Simulation summary

Q: What does GGA-PBEsol give for NbTi3O8 (#12) (-1% biaxial strain in the (001) plane)?
A: The distance from titanium to the furthest atom in its first coordination sphere is 1.995 Å and the lattice strain Δd/d0 of the (001) planes is 1.283 %.

Q: What does rev-vdW-DF2 give for ordered Sn0.25Si1.75GeC (#156)?
A: The formation energy is 0.17 eV per atom.

Task: estimate the PBE+D3(BJ) result for ordered GaTe0.5Se0.25S0.25 (#156).
Answer: theoretical lowest direct bandgap 0.493 eV

Q: What does r²SCAN give for In2AlAs3 (#21) (remark: doubtful: it includes the strain energy of another functional's geometry)?
A: The energy difference ΔE with respect to the I-4m2 ordered configuration is -4.512 meV/atom.

Q: What does GGA-PBE give for LuAl3O6 (#146)?
A: The directionally averaged hole effective mass (harmonic mean) is 2.295 m0.

Task: estimate the GGA-PBE result for Cs2MoNaF6 (#225) (+2.4% biaxial strain in the (111) plane, other dimensions held).
Answer: largest on-site spin moment 1.719 μB, strain-induced change in total energy 4.801 meV/atom and ⟨σ∥⟩ (tension positive) 1.649 GPa

Q: What does GGA-PBEsol give for FeSi-type osmium monosilicide (#198) (+2% biaxial strain in the (111) plane)?
A: The strain-induced change in total energy is 15.57 meV/atom and the ⟨σ∥⟩ (tension positive) is 9.305 GPa.

Q: What does revTPSS give for TaNi3Cu3Ga (#47) (at 4 GPa)?
A: The D(E) averaged from about 0.2 eV below to about 0.2 eV above EF is 0.914 states/eV per atom.